Simulation summary

Calculations on Sr2TiSnO6 in Fm-3m with r²SCAN yield a volume of 12.7 Å³/atom.
With HSE, we obtain for a (001) slab of calcium carbide (CaC₂) in I4/mmm, no. 139 (d_slab = 9.5 Å) a theoretical band gap of 3.15 eV.
With DFT-LDA, we obtain for the point defect Ge_Si in α-cristobalite silica (1 of 8 replaced) (remark: doubtful: it includes the strain energy of another functional's geometry) a substitution energy of 3.43 eV.
With GGA-PBE, we obtain for ScVSi₄ in F222, no. 22 a lattice constant a of 4.849 Å, a lattice constant b of 8.334 Å, a lattice constant c of 8.643 Å, a density of 3.960 g/cm³, a mean distance to the nearest neighbour of 2.561 Å and a shortest distance between two atoms of 2.547 Å.
With DFT-LDA, we obtain for the point defect Sb_Si (site 5 of 5) in Si₇C in Amm2, no. 38 (1 of 28 replaced) (remark: doubtful) a density of states within about 0.4 eV of the Fermi level of 0.140 states/eV per atom.
Calculations on the (100) perovskite calcium manganite surface in Pnma, no. 62 (d_slab = 5.3 Å) with GGA-PBEsol (remark: not the ground state) yield a surface energy of 1.03 J/m2.
With GGA-PBEsol, we obtain for the point defect Hᵢ× in GaInN₂ in P3m1, no. 156 (36-atom simulation cell, with respect to the elemental phases) a formation energy of 1.01 eV.
Calculations on rubidium cadmium fluoride (RbCdF₃) in Pm3̄m, no. 221 with RPBE yield a volume of 18.8 Å³/atom.
Calculations on the point defect Hg_Zn in SnZnTe₂ in R3m, no. 160 (1 of 7 replaced) with r²SCAN+D3(BJ) yield a substitution energy of 0.72 eV.
Calculations on a 2D sheet of aluminum monosulfide (AlS) with DFT-LDA yield an ionization energy of 6.25 eV.
With GGA-PBE, we obtain for the (112̄0) WC-type molybdenum mononitride surface (d_slab = 8.5 Å) a density of states at the Fermi level of 0.669 states/eV per atom.
With DFT-LDA, we obtain for rock salt titanium carbide a density of states within about 0.2 eV of the Fermi level of 0.155 states/eV per atom and a mean Fermi velocity of 5.480 10⁵ m/s.
Calculations on In3AlGaAs5 in Cm with GGA-PBEsol yield a shortest distance between two atoms of 2.451 Å.
Calculations on the (101) surface of BaCo2As2 in I4/mmm (11.0 Å film) with GGA-PBEsol yield a mean distance to the nearest neighbour of 2.445 Å, a distance between the film's outermost nuclei of 9.974 Å and a shortest distance between two atoms of 2.205 Å.
Calculations on Ti₇NiSi₈ in Cm, no. 8 with LAK yield a theoretical gap between filled and empty levels of 0.000 eV.
Calculations on the (101̄0) Ti₂CN surface in P3̄m1, no. 164 (d_slab = 10.4 Å) with MACE-MPA-0 (machine-learned potential) yield a surface energy of 2.75 J/m2.
Measurements on bulk CsI (Pm-3m) find a band gap of 6.2 eV. Calculations on the (110) CsCl-type cesium iodide surface in Pm3̄m, no. 221 (d_slab = 16.5 Å) with HSE06@PBE yield a theoretical band gap of 4.24 eV.
Calculations on the point defect V_Ba× in ThCr2Si2-type BaRu₂As₂ (25-atom supercell) with GGA-PBE yield a mean outward shift of the defect site's first shell of neighbours of -0.019 Å and a largest shift of a host atom of 0.143 Å.
With DFT-LDA, we obtain for Ni3Te4 in C2/m (remark: doubtful: it includes the strain energy of another functional's geometry) a formation energy of -0.20 eV/atom.
Calculations on NaLi2C3 in Imm2 with r²SCAN yield a density of 1.397 g/cm³, a mean distance to the nearest neighbour of 1.785 Å, a lattice constant a of 4.954 Å, a lattice constant b of 12.20 Å, a lattice constant c of 5.732 Å and a mean distance from Li to its 7 nearest neighbours of 2.471 Å.
Calculations on the (001) Be₃Cu surface in C2/m, no. 12 (d_slab = 19.3 Å) with DFT-LDA yield a work function of 4.63 eV.
With GGA-PBE, we obtain for the (111) surface of cubic BaCl2 in Fm-3m (12.8 Å film) an ionization energy of 7.10 eV.
With GGA-PBE, we obtain for Ta₃NbN₄O₄ in P1, no. 1 a volume of 13.7 Å³/atom.
Calculations on a 2D sheet of Ta₂ZnS₄ in P3̄m1, no. 164 (1 layer thick) with r²SCAN+rVV10 yield a formation energy of -1.02 eV/atom.
With SCC-DFTB (tight binding), we obtain for the (001) β-tin silicon surface in I4₁/amd, no. 141 (d_slab = 5.3 Å) a density of states within about 0.4 eV of the Fermi level of 0.528 states/eV per atom.
With DFT-LDA, we obtain for the point defect Ni_Te× in nickel ditelluride (NiTe₂) in Pa3̄, no. 205 (24-atom supercell) a theoretical gap between filled and empty levels of 0.000 eV.
With r²SCAN, we obtain for the (100) YSc₂InN₄ surface in I4/mmm, no. 139 (d_slab = 7.0 Å) a theoretical smallest direct gap of 1.481 eV.
Calculations on HfZr₅N₆ in P6̄m2, no. 187 with optB88-vdW yield a density of states within about 0.4 eV of the Fermi level of 0.283 states/eV per atom.
In experiments on ZrO2 (tetragonal, P42/nmc), the mean surface energy is 0.9 J/m² (nanostructure, surface enthalpy, nanocrystalline samples, area from XRD crystallite size, oxide melt solution calorimetry). With PET-OMat-S (machine-learned potential), we obtain for the (100) t-zirconium dioxide surface (d_slab = 8.9 Å) a surface energy of 1.35 J/m2.
As measured, CdTe (F-43m) has an ionisation energy of 5.9 eV (photoemission threshold). Calculations on the (101̄0) wurtzite cadmium telluride surface in P6₃mc, no. 186 (d_slab = 12.1 Å) with GGA-PBE yield an ionization energy of 5.31 eV.
With PBE0@PBE, we obtain for a (100) surface slab of yttrium phosphate (YPO₄) (~10 Å thick, outermost O replaced by S) a theoretical smallest direct gap of 4.804 eV.
Calculations on Fe₃CoNi₈ in Cmmm, no. 65 with DFT-LDA yield a density of states within about 0.4 eV of the Fermi level of 0.816 states/eV per atom, a spin polarisation near the Fermi level of -58.58 % and a largest spin moment on one atom of 2.998 μB.